DFT results

Compound, Symmetry, Case, Theory, Remark, Result
SiC, F-43m, "P on Si's site at the C core of the Lomer edge dislocation, Burgers vector 1/2⟨110⟩, line along ⟨110⟩, glide plane (001), core structure: 5/7 ring, one defect per 12.3 Å of line", r2SCAN meta-GGA, this method missed its lab check in Si; the crystal between the cell's cores is strongly sheared, "segregation energy to the dislocation with EF at VBM + 0.34 eV, sign chosen so that positive means attraction 0.65 eV; segregation energy to the dislocation with EF at VBM + 1.66 eV, sign chosen so that positive means attraction 0.65 eV"
GaAs, No. 216, "Cu_i at the Ga core of the Lomer edge dislocation, Burgers vector 1/2⟨110⟩, line along ⟨110⟩, glide plane (001), core structure: 5/7 ring, one defect per 16.0 Å of line", r2SCAN meta-GGA, "this method missed its lab check in Si; includes the potential of a charged line, which depends on the cell; the crystal between the cell's cores is strongly sheared", "segregation energy to the dislocation with EF at VBM + 0.24 eV, sign chosen so that positive means attraction 0.88 eV; segregation energy to the dislocation with EF at VBM + 0.37 eV, sign chosen so that positive means attraction 0.88 eV"
Ge, No. 227, "Cl_i at the core of the undissociated screw dislocation, Burgers vector 1/2⟨110⟩, line along ⟨110⟩, core structure: glide set, reconstructed with a double period, one defect per 16.1 Å of line", dielectric-dependent r2SCAN hybrid on r2SCAN geometries, "the same calculation in r2SCAN missed its lab check in Si; the clean core has a lower form, which was corrected for; an electronic state is unsure", binding energy to the dislocation in charge state +1 (positive = attractive) 2.54 eV
Si, No. 227, "gold interstitial at the extrinsic Frank partial, Burgers vector 1/3⟨111⟩, line along ⟨110⟩, fault plane (111), core structure: 5/7 ring, with every atom fourfold, one defect per 15.4 Å of line", r2SCAN meta-GGA, this method missed its lab check, "segregation energy to the dislocation with EF at VBM + 0.16 eV, sign chosen so that positive means attraction 2.05 eV; segregation energy to the dislocation with EF at VBM + 0.42 eV, sign chosen so that positive means attraction 2.13 eV"
InP, F-43m, "P vacancy at the P core of the perfect 60° dislocation, Burgers vector 1/2⟨110⟩, line along ⟨110⟩, glide plane (111), core structure: glide set, with a 5/7 ring and a single period, one defect per 16.7 Å of line", HSE06 on r2SCAN geometries, "the same calculation in r2SCAN missed its lab check in Si; includes the potential of a charged line, which depends on the cell", "segregation energy to the dislocation with EF at VBM + 0.81 eV, sign chosen so that positive means attraction 2.18 eV; segregation energy to the dislocation with EF at VBM + 1.2 eV, sign chosen so that positive means attraction 2.14 eV"